DFT results

| formula | system | theory | remark | substitutional N energy relative to the most stable N site there [eV] | relative energy of interstitial N, referenced to the most stable N state there [eV] |
|---|---|---|---|---|---|
| N diffusion along the coincidence interface between Mo (110) and the (0001) face of β-Si3N4 | 15:2 coincidence cell, rotation angle 19.5°, Si3N4 strained by 3.6% and 1.5% | RPBE | the same calculation in r2SCAN missed its lab check; an idealized interface | 0.99 | 0.00 |